Simulation summary

antiparallel bilayer of H-WTe2 with its upper layer shifted 5/6 of the cell's long diagonal from AbA AcA stacking, sites lettered from the bottom, anions in capitals, AbA BaB is at 1/3 by r2SCAN+rVV10 (remark: not checked against measurements) → energy relative to AbA BaB stacking 68.93 meV per unit cell, perpendicular distance between facing atomic planes of neighbouring layers 4.016 Å